Crystal; Space group; System; Method; Remark; Surface energy [J m⁻²]
Ge2 In3 Ru1 Y3; P-62m; (10-10) facet, 18.8 Å thick film; MS0; doubtful: it includes the strain energy of another functional's geometry; 1.16